First-principles data

Compound  System  Method  Remark  ε11^S (static, ⊥ c)  Static relative permittivity εr along c at constant strain
wurtzite-structure AlN with 4.17% of its cation sites occupied by Er  fully relaxed Al46Er2N48 supercell, one special quasi-random structure  r2SCAN meta-GGA  -  8.07  9.58
wurtzite GaN alloyed with Mg and Nb at 25% and 12.5% of the cation sites, respectively  fully relaxed Ga30Mg12Nb6N48 supercell, one special quasi-random structure  r2SCAN meta-GGA  not checked against measurements  10.90  12.89
wurtzite Al0.75Sc0.25N alloyed with Mg and Zr at 8.33% and 8.33% of the cation sites, respectively  fully relaxed Al28Sc12Zr4Mg4N48 supercell, one special quasi-random structure  r2SCAN meta-GGA  -  9.76  14.01
wurtzite-structure GaN with 33.3% of its cation sites occupied by In  (0001) film, biaxial strain ε = -2%, one quasi-random cation arrangement in a Ga32In16N48 cell  r2SCAN meta-GGA  not checked against measurements  10.22  11.65